First-principles data

NaBiTe2 (I41/amd)
functional: r2SCAN+rVV10
net moment: 0.0 μB/atom

Tl2CdGeTe4 (I-42m)
functional: r2SCAN
net moment: 0.0 μB/atom

Sr3WN3 (P63/m)
functional: r2SCAN
net moment: 0.0 μB/atom

rhombohedral Ac6 Np1 O12 (R-3)
functional: r2SCAN
remark: the magnetic order is undecided
net moment: 0.1 μB/atom

Y2CS (R-3m)
functional: r2SCAN
net moment: 0.0 μB/atom

orthorhombic Hf1 P1 S1 (Immm)
functional: HSE06
net moment: 0.0 μB/atom

hexagonal Cu4 Ho1 Ni1 (P-6m2)
functional: PBEsol
remark: 4f moments left out
net moment: 0.0 μB/atom

tetragonal Ba1 F1 Nb4 O5 (P4/mmm)
functional: r2SCAN
net moment: 0.0 μB/atom

orthorhombic Ag1 As1 Cu2 S4 (Pmn21)
functional: HSE06
net moment: 0.0 μB/atom

cubic O8 Sn3 Zn2 (P4332)
functional: r2SCAN
net moment: 0.0 μB/atom

cubic F8 Na6 Pd1 (Fm-3m)
functional: HSE06
remark: the magnetic order is undecided
net moment: 0.0 μB/atom

triclinic B4 Ni3 O10 Zn1 (P1)
functional: r2SCAN+U
net moment: 0.0 μB/atom

monoclinic In1 O3 Ta1 (C2/m)
functional: HSE06
net moment: 0.0 μB/atom

hexagonal Ga3 Ir1 Ti2 (P63/mmc)
functional: r2SCAN
net moment: 0.0 μB/atom

monoclinic Li2 S3 Sn1 (C2/c)
functional: r2SCAN
net moment: 0.0 μB/atom

orthorhombic Mg3 Ni1 Rh2 (Cmmm)
functional: PBEsol
net moment: 0.0 μB/atom

rhombohedral Gd3 In1 O6 (R-3)
functional: r2SCAN
net moment: 0.0 μB/atom

Bi3O5 (C2/m)
functional: r2SCAN
net moment: 0.0 μB/atom

tetragonal K1 La1 O6 Sr1 W1 (P42/nnm)
functional: r2SCAN
net moment: 0.0 μB/atom

orthorhombic Ba4 Lu6 O13 (Iba2)
functional: r2SCAN
net moment: 0.0 μB/atom

orthorhombic Ni3 Se8 Ta2 (Pbam)
functional: r2SCAN
net moment: 0.0 μB/atom

orthorhombic B1 N1 Ta2 (Cmcm)
functional: r2SCAN
net moment: 0.0 μB/atom

rhombohedral DyOF
functional: r2SCANh
remark: 4f moments left out
net moment: 0.0 μB/atom

orthorhombic Ag2 Ba1 Te2 (Pnma)
functional: HSE06+D3
net moment: 0.0 μB/atom